Simulation summary

At the DD-PBE0 on HSE06 geometries level, the tantalum–lanthanum complex (Ta(Zr)–La(Zr)) in monoclinic ZrO₂ (No. 14) (defect charge +1, electron spin 1/2, point symmetry ~C1) (remark: a lower, rearranged state exists) shows a spin population summed over all La atoms of 0.02 electrons, a spin population summed over all O atoms of 1.02 electrons, a spin population summed over all Ta atoms of -0.02 electrons and a spin population summed over all Zr atoms of -0.02 electrons.